Calculated properties

Within r2SCAN+rVV10, rhombohedral RbScS2 (space group R-3m, #166) is found to have a density of 3.37 g/cm³, an energy above competing phases of -60 meV/atom and a cohesive energy of 4.82 eV/atom.
monoclinic GdBi2 (space group C2/m, #12) was studied in DFT-r2SCAN, where its density equals 10.51 g/cm³, its energy above competing phases equals 84 meV/atom, its cohesive energy equals 3.50 eV/atom and its states at Fermi level equals 0.41 per eV per atom.
trigonal SrBe2P2 (space group P-3m1, #164) was studied in DFT-r2SCAN, where its density equals 3.20 g/cm³ and its cohesive energy equals 4.03 eV/atom.
Within r2SCAN+D3, hexagonal TaHS2 (space group P63/mmc, #194) is found to have a density of 6.77 g/cm³ and an energy above competing phases of -104 meV/atom.
Within r2SCAN+rVV10, orthorhombic Al2TiO5 (space group Amm2, #38) is found to have a density of 3.72 g/cm³, an energy above competing phases of 47 meV/atom and a cohesive energy of 6.66 eV/atom. Measurements on Al2TiO5 (orthorhombic, Cmcm) find a density of 3.67 g/cm³ (298 K).
Within r2SCAN+U+rVV10, WICl2 (space group Cmcm) is found to have a density of 5.09 g/cm³.
monoclinic NbSiBr7Cl (space group C2/m, #12) was studied in r2SCAN+rVV10, where its density equals 3.50 g/cm³, its energy above competing phases equals 32 meV/atom and its cohesive energy equals 3.34 eV/atom.
cubic Mg3MnNi2 (space group Fd-3m, #227) was studied in DFT-r2SCAN, where its density equals 4.33 g/cm³, its energy above competing phases equals -11 meV/atom, its cohesive energy equals 3.11 eV/atom and its states at Fermi level equals 0.55 per eV per atom.
tetragonal Rb3BiF6 (space group I4/m, #87) was studied in DFT-r2SCAN, where its density equals 4.42 g/cm³, its energy above competing phases equals 29 meV/atom and its cohesive energy equals 3.79 eV/atom.
monoclinic Be3B2O6 (space group C2, #5) was studied in DFT-r2SCAN, where its density equals 3.16 g/cm³ and its cohesive energy equals 6.44 eV/atom.
Within r2SCAN+U, trigonal Cs2TiVBr6 (space group P-3m1, #164) is found to have a density of 4.21 g/cm³ and an energy above competing phases of 9 meV/atom.
Within r2SCAN+rVV10, orthorhombic Bi2MoO5I2 (space group Amm2, #38) is found to have a density of 6.34 g/cm³, an energy above competing phases of 105 meV/atom and a cohesive energy of 4.19 eV/atom.